First-principles data

compound & symmetry & theory & result \\
\hline
tetragonal La$_4$OSn$_2$ & I4/mmm & r2SCAN & density 6.39 g/cm³; energy above competing phases 34 meV/atom; cohesive energy 5.07 eV/atom; states at Fermi level 0.47 per eV per atom \\
orthorhombic O$_4$PtSn & Pnma & r2SCAN & density 8.01 g/cm³; energy above competing phases 71 meV/atom; cohesive energy 4.56 eV/atom \\